Calculated properties

SrMg5P4 (P-3m1, trigonal) | TPSS | calculated largest Eg near the Fermi energy 1.300 eV | calculated gap between the highest occupied and lowest unoccupied levels 1.300 eV